compound  system  theory  remark  result
Si at the Σ11 (332)[1-10] symmetric tilt grain boundary of fcc Cu  one solute per 1.20 nm² of GB, occupying the Cu site that is most compressed  r2SCAN  this method missed its lab check  energy change on moving the solute from a substitutional site in bulk Cu to the segregation site 0.04 eV
Mo at the coincidence-site interface formed by joining Cu(111) to Ru(0001)  A = 0.72 nm² per solute, coincidence lattice of 13:12 surface meshes, azimuthal rotation 16.1°, Ru strained by -2.7% and -2.7%  PBEsol  not checked against measurements; an idealized interface, with no sites tried inside the Ru  solute binding energy at the most stable site relative to a substitutional site in bulk Cu, negative if bound -1.21 eV